crystal; system; theory; remark; core-level O 1s binding-energy shift (relative to O bonded to C in gaseous CCTBA) [eV]
bare monoclinic ZrO2(-111); "O atom (bonded to C, and to Zr of the surface; O-C 1.27 Å, O-surface Zr 2.22 Å) of intact adsorbed dicobalt hexacarbonyl tert-butylacetylene, coverage 0.75 per nm²"; HSE06 ΔSCF on r²SCAN+rVV10 geometries; "not checked against measurements; at best metastable, as a reacted form is lower"; -3.30